Calculated properties

| crystal | method | remark | metal work function after separation from the dielectric [eV] | work of separation with slabs frozen at the interface geometry [J/m²] |
|---|---|---|---|---|
| Nb3Au on amorphous ZrO2 | r²SCAN | a learned potential made the glass | 4.00 | 2.60 |
| BaIr on amorphous Al2O3 | r²SCAN | a learned potential made the glass | 2.29 | 2.06 |
| ReTi on amorphous Al2O3 | r²SCAN | a learned potential made the glass | 3.48 | 3.51 |
| Ti3Pt electrode on a-HfO2 | r²SCAN | a learned potential made the glass | 3.60 | 3.59 |
| W3Ba electrode on a-Al2O3 | r²SCAN | a learned potential made the glass | 2.36 | 1.86 |
| Lu3Pt electrode on a-HfSiO4 | r²SCAN | a learned potential made the glass | 2.98 | 2.80 |
| Ti3Lu on amorphous HfO2 | r²SCAN | a learned potential made the glass | 3.26 | 4.25 |
| Ru3W electrode on a-HfO2 | r²SCAN | a learned potential made the glass | 4.44 | 2.17 |
| GaHf electrode on a-ZrO2 | r²SCAN | a learned potential made the glass | 3.78 | 2.67 |
| Cd3Ti electrode on a-Al2O3 | r²SCAN | a learned potential made the glass | 3.76 | 1.03 |
| CoRu on amorphous ZrO2 | r²SCAN | a learned potential made the glass | 4.47 | 2.01 |
| Os3Mg electrode on a-ZrO2 | r²SCAN | a learned potential made the glass | 3.51 | 3.01 |
| SrTa on amorphous HfO2 | r²SCAN | a learned potential made the glass | 2.66 | 2.54 |
| Ru3Os electrode on a-HfO2 | r²SCAN | a learned potential made the glass | 4.59 | 2.02 |
| TcW on amorphous Al2O3 | r²SCAN | a learned potential made the glass | 4.21 | 2.17 |
| AuHf electrode on a-Al2O3 | r²SCAN | a learned potential made the glass | 3.84 | 2.37 |